Computed values

amorphous InGaZnO4, O atom (neighbours Zn at 1.93 Å (which has 4 O), Ga at 1.95 Å (4 O), Zn at 2.11 Å (5 O), In at 2.22 Å (6 O); 3.79 Å from the defect) at interstitial H (charge -1; as H on metal; nearest metals Ga at 1.9 Å, In at 1.9 Å, Ga at 3.2 Å, Ga at 3.2 Å and Ga at 3.4 Å) by HSE06 on r2SCAN geometries (remark: such values missed their lab check; a learned potential made the glass; usually not the lowest form at this charge; includes a lasting rearrangement of the glass) -> ¹⁷O QCC (C_Q) 1.96 MHz, electric-field-gradient (EFG) asymmetry η 0.66
amorphous In-Ga-Zn-O (In:Ga:Zn = 5:1:6), O atom (bonded to 2 In and 2 Zn at 2.01 to 2.29 Å), quenched structure 3, no defects by HSE06 on r2SCAN geometries (remark: such values missed their lab check; a learned potential made the glass) -> ¹⁷O QCC (C_Q) -3.46 MHz
amorphous In-Ga-Zn-O (In:Ga:Zn = 2:2:1), O atom (bonded to 2 In and 2 Zn at 1.92 to 2.13 Å), quenched structure 1, no defects by HSE06 on r2SCAN geometries (remark: such values missed their lab check; a learned potential made the glass) -> ¹⁷O QCC (C_Q) 1.59 MHz
amorphous In-Zn-O with In:Zn = 1:1, O atom (bonded to 3 In and 2 Zn at 2.16 to 2.40 Å), quenched structure 4, no defects by r2SCAN with semicore states (remark: such values missed their lab check; a learned potential made the glass; the sign means little, as η is near 1) -> ¹⁷O QCC (C_Q) -1.72 MHz
amorphous In-Ga-Zn-O (In:Ga:Zn = 2:1:2), O atom (bonded to 2 Ga and 1 Zn; 3.02 Å from the defect) at an O vacancy holding one H (charge +1; as H on metal; the missing O was bonded to 1 In, 1 Ga and 2 Zn; nearest metals Zn at 2.0 Å, Zn at 2.0 Å, Ga at 2.2 Å, In at 2.9 Å and Zn at 3.1 Å) by HSE06 on r2SCAN geometries (remark: such values missed their lab check; a learned potential made the glass; includes a lasting rearrangement of the glass) -> ¹⁷O QCC (C_Q) 5.99 MHz
amorphous In-Ga oxide (In:Ga = 1:1), O atom (bonded to 2 In and 2 Ga; to 1 In and 2 Ga without the defect; 3.51 Å from the defect) at an O vacancy holding two H (charge +2; as one H on metal and a hydroxyl; the missing O was bonded to 1 In and 2 Ga; nearest metals Ga at 1.8 Å, Ga at 1.9 Å, In at 2.4 Å, Ga at 3.4 Å and In at 3.8 Å) by LAK on r2SCAN geometries (remark: such values missed their lab check; a learned potential made the glass) -> ¹⁷O QCC (C_Q) -2.75 MHz
amorphous In-Ga-Zn-O (In:Ga:Zn = 4:2:3), O atom (bonded to 1 Ga and 2 Zn; to 1 Ga and 3 Zn without the defect; 2.93 Å from the defect) at an O vacancy holding two H (charge 0; as two H on metals; the missing O was bonded to 3 In; nearest metals In at 1.9 Å, In at 2.2 Å, In at 2.3 Å, Zn at 2.9 Å and Zn at 3.2 Å) by HSE06 on r2SCAN geometries (remark: such values missed their lab check; a learned potential made the glass) -> ¹⁷O QCC (C_Q) -4.12 MHz
amorphous In-Zn-O with In:Zn = 1:2, O atom (bonded to 2 In and 2 Zn; 2.92 Å from the defect) at an O vacancy holding two H (charge +2; as one H on metal and a hydroxyl; the missing O was bonded to 2 In and 2 Zn; nearest metals Zn at 2.0 Å, In at 2.1 Å, In at 2.6 Å, Zn at 3.0 Å and Zn at 3.0 Å) by r²SCAN (remark: such values missed their lab check; a learned potential made the glass) -> ¹⁷O QCC (C_Q) 0.97 MHz, electric-field-gradient (EFG) asymmetry η 0.80